[r2SCAN] Ba₂IrNbO₆ [Fm-3m], substitutional La impurity at the Ba site, site fraction 1/6: calculated widest gap in the density of states around E_F = 1.401 eV, calculated HOMO-LUMO gap = 0.000 eV
[optB88-vdW] AuLa₃Ni₈ [Cm], neutral missing La atom (next to 4 La and 12 Ni), cell size N_atoms = 36: N(E) within ~0.4 eV of E_F = 0.903 states/eV per atom
[HSE06] Zr7TiN8 [P4/mmm], neutral Zr vacancy (site 2 of 3), 32-atom cell, from the pure elements (remark: doubtful: it includes the strain energy of another functional's geometry): E_f = 3.34 eV
[LDA] MgZr6Sn [P-6m2], neutral Sn interstitial, 24-atom cell, from the pure elements (remark: doubtful: it includes the strain energy of another functional's geometry): E_f = 1.59 eV
[r2SCAN] AcLa [P4/mmm]: elastic-constant Debye temperature T_D = 122.5 K
[HSE06] Co₄Ge₆Ti, (100) film, thickness ≈ 9 Å, indices referred to the ordered cell, Ir substituted for the outermost Co: workfunction = 4.81 eV
[LDA] HgAsP [P3m1], Sn substituting for P, 1 in 9: calculated HOMO-LUMO gap = 0.000 eV
[PBEsol] InP, substitutional Sb impurity at the In site, site fraction 1/16: substitution energy E_sub = 1.99 eV
[r2SCAN] 9M-BaIrO₃, substitutional Co impurity at the Ir site (site 2 of 4), site fraction 1/6: substitution energy E_sub = -1.59 eV
[r²SCAN+rVV10] 1T-Te₂Zr [P-3m1]: a-axis lattice constant = 3.980 Å, lattice constant c = 6.736 Å; vs measured: a = 3.95, c = 6.63 Å (octahedral coordination)
[HSE06] Co₃Rh₃TiW [P-4m2], neutral Rh antisite on the Ti site, cell size N_atoms = 32: N(E) within ~0.4 eV of E_F = 0.557 states/eV per atom
[PBEsol] Cu₂S₃Zr, sheet: calculated widest gap in the density of states around E_F = 0.556 eV, calculated HOMO-LUMO gap = 0.556 eV
[HSE06] AlC₃Ti₄ [P6₃/mmc], substitutional Ni impurity at the Al site, dopant: Ni, 25%: N(E) within ~0.4 eV of E_F = 0.230 states/eV per atom
[N12] BaCuP₃Si₂ [P2₁/m], substitutional Al impurity at the Si site, site fraction 1/8 (remark: doubtful: it includes the strain energy of another functional's geometry): substitution energy E_sub = 0.38 eV
[r²SCAN+SOC] Sc2Pd5Al [Pbam]: N(E) within ~0.4 eV of E_F = 0.507 states/eV per atom
[optB88-vdW] Nb₃S₄ [P-3m1], substitutional Sb impurity at the Nb site (site 1 of 2), site fraction 1/12: N(E) within ~0.4 eV of E_F = 0.384 states/eV per atom